Simulation summary

Q: What does rev-vdW-DF2//r2SCAN+rVV10 give for α-cristobalite SiO2(101) (4.9 single silanols per nm²) with adsorbed SbH3 (molecular adsorption, coverage 0.61 nm⁻²) (remark: the same calculation in r2SCAN+rVV10 missed its lab check)?
A: The E_slab+ads − E_slab − E_ads,free is -0.22 eV.

Q: What does ωB97M-V//r2SCAN+rVV10 give for hydroxylated monoclinic HfO2(-111) (2.3 terminal OH and 2.3 bridging OH per nm²) with adsorbed NH2 (molecular adsorption, coverage 0.76 nm⁻²) (remark: not checked against measurements)?
A: The E_slab+ads − E_slab − E_ads,free is -1.26 eV.

Q: What does rev-vdW-DF2//r2SCAN+rVV10 give for Hf(OtBu)4 adsorbed on amorphous Al2O3 with 7.2 OH per nm² (coverage 0.45 per nm², intact) (remark: not checked against measurements; partly dissociated, with a bond stretched by over 18%; one small patch, and a learned potential made the glass; the surface is metastable, as it has a lower form; a bond of the surface opens)?
A: The E_slab+ads − E_slab − E_ads,free is -1.65 eV.

Task: estimate the optB88-vdW//rev-vdW-DF2 result for Ru(chd)(CO)3 adsorbed on Ru(0001) precovered with 5.0 O per nm² (1.59 nm² cell, chd: 1,3-cyclohexadiene) (remark: the same calculation in rev-vdW-DF2 missed its lab check on clean surfaces).
Answer: chemisorption or physisorption energy (negative if bound) -2.72 eV and change in adsorption energy relative to the clean surface (positive = weaker binding) 0.73 eV

Q: What does rev-vdW-DF2 give for (3-aminopropyl)triethoxysilane adsorbed on bare TiN(100) (coverage 0.56 per nm², intact) (remark: the same calculation in r2SCAN+rVV10 missed its lab check)?
A: The E_slab+ads − E_slab − E_ads,free is -2.09 eV.

Q: What does RPBE-D3//r2SCAN+rVV10 give for Co(CO)3(NO) on clean Si(100)-p(2×2) with buckled dimers (molecular adsorption, coverage 0.85 nm⁻²) (remark: the same calculation in r2SCAN+rVV10 missed its lab check)?
A: The E_slab+ads − E_slab − E_ads,free is -1.66 eV.

Task: estimate the rev-vdW-DF2 result for NH3 on the (110) surface of molybdenum precovered with 10.7 fluorine atoms per nm² (slab cell with a surface area of 1.12 nm²) (remark: this method missed its lab check on clean surfaces; the layer has a lower arrangement that the search missed).
Answer: chemisorption or physisorption energy (negative if bound) -1.27 eV and change in adsorption energy relative to the clean surface (positive = weaker binding) -0.16 eV

Task: estimate the r2SCAN+rVV10 result for NO on non-crystalline Si3N4 with surface densities of 4.3 NH2 and 4.3 NH per nm² (molecular adsorption, coverage 0.86 nm⁻²) (remark: not checked against measurements; one small patch, and a learned potential made the glass; the surface is metastable, as it has a lower form).
Answer: E_slab+ads − E_slab − E_ads,free -0.34 eV